Simulation summary

Compound	Space group	System	Method	Result
CsHgZnSe2	Cmme	-	r2SCAN meta-GGA	density ρ 5.646 g/cc; mean nearest-neighbour (NN) spacing 2.801 Å; lattice constant a 6.013 Å; unit-cell parameter b 14.37 Å; unit-cell parameter c 7.582 Å; mean Hg-site bond distance (CN = 2) 2.844 Å
Sc₂InTe	P6₃/mmc	-	r2SCAN meta-GGA	density ρ 5.384 g/cc; mean nearest-neighbour (NN) spacing 2.945 Å; lattice constant a 3.935 Å; unit-cell parameter c 15.29 Å; mean Te-site bond distance (CN = 6) 2.920 Å
AuSn₂Bi	P4/mmm	-	DFT (PBEsol)	density ρ 10.78 g/cc; mean nearest-neighbour (NN) spacing 3.104 Å; lattice constant a 3.453 Å; unit-cell parameter c 8.311 Å; shortest distance between gold and a neighbouring atom 2.991 Å
Mg₄Pd₃Cd	R3̄m	-	r2SCAN meta-GGA	density ρ 6.536 g/cc; mean nearest-neighbour (NN) spacing 2.726 Å; lattice constant a 4.553 Å; unit-cell parameter c 22.46 Å; mean Cd-site bond distance (CN = 14) 3.004 Å
Mo3PtS7Te	Pm	-	r2SCAN+D3(BJ)	density ρ 5.831 g/cc; mean nearest-neighbour (NN) spacing 2.402 Å; lattice constant a 5.652 Å; unit-cell parameter b 3.316 Å; unit-cell parameter c 12.76 Å; β (conventional cell) 95.91 °
Bi₃AsS₃Te₃	Pm	-	r2SCAN+rVV10	density ρ 6.725 g/cc; mean nearest-neighbour (NN) spacing 2.825 Å; lattice constant a 7.133 Å; unit-cell parameter b 4.092 Å; unit-cell parameter c 10.31 Å; β (conventional cell) 104.2 °
Be₂Zn₃S₅	R3m	-	r2SCAN meta-GGA	density ρ 3.549 g/cc; mean nearest-neighbour (NN) spacing 2.205 Å; lattice constant a 3.666 Å; unit-cell parameter c 45.16 Å; mean S-site bond distance (CN = 4) 2.251 Å
K₃MnCl₅	I4/mcm	alternating spin-up and spin-down (101) planes	r2SCAN meta-GGA	density ρ 2.285 g/cc; mean nearest-neighbour (NN) spacing 2.721 Å
YBi	Pm3̄m	-	r2SCAN meta-GGA	density ρ 8.441 g/cc; mean nearest-neighbour (NN) spacing 3.364 Å; lattice constant a 3.884 Å; mean Y-site bond distance (CN = 8) 3.364 Å
VIr	Pm-3m	-	r2SCAN meta-GGA	density ρ 14.26 g/cc; mean nearest-neighbour (NN) spacing 2.640 Å; lattice constant a 3.048 Å; mean V-site bond distance (CN = 8) 2.640 Å
SiGe7P16	R-3	-	r2SCAN meta-GGA	density ρ 4.113 g/cc; mean nearest-neighbour (NN) spacing 2.245 Å; lattice constant a 8.386 Å; unit-cell parameter c 20.52 Å; average P-site bond length (first coordination sphere) 2.120 Å
LaAuPb	P63mc	-	DFT (PBEsol)	density ρ 11.43 g/cc; mean nearest-neighbour (NN) spacing 2.973 Å; lattice constant a 4.843 Å; unit-cell parameter c 7.771 Å; mean Pb-site bond distance (CN = 3) 2.894 Å